| Formula | Symmetry | Case | Theory | Result | observed |
|---|---|---|---|---|---|
| GeSeS | Pmmn, #59 | - | HSE06 | min[E_CB2(k) − E_CB1(k)] for k near the CBM (HSE06, up to 5 eV) 0.82 eV; average in-plane electron effective mass (HSE06) 0.19 m_e | - |
| mercury aluminum telluride HgAl2Te4 | Pc, #7 | (010) slab | r²SCAN+rVV10 | surface energy 0.41 J/m² | - |
| Sc2NbB5 | Pmma | - | r2SCAN | G-modulus 207 GPa; tensile modulus 472 GPa | - |
| Ca2Rh3In | P63/mmc | - | r2SCAN | average volume per atom 19.1 Å³ per atom | - |
| platinum gallium germanide Pt2Ga2Ge | P-3m1, #164 | - | r2SCAN | magnetic moment per atom 0.00 μB/atom | - |
| Mg2TiN2F2 | R-3m, #166 | - | r2SCAN | heat of formation -2.49 eV atom⁻¹ | - |
| pyroxmangite (manganese(II) metasilicate) | - | - | r²SCAN+U | K0 99 GPa | MnSiO3 (clinopyroxene P21/c): bulk modulus 102 GPa |
| Ca2SnTeO7 | Imma, #74 | start: r²SCAN, carriers: holes | G0W0 from r²SCAN, with spin-orbit coupling where it matters, averaged at 300 K, over all directions | direction-averaged hole mass from G0W0 2.06 m_e | - |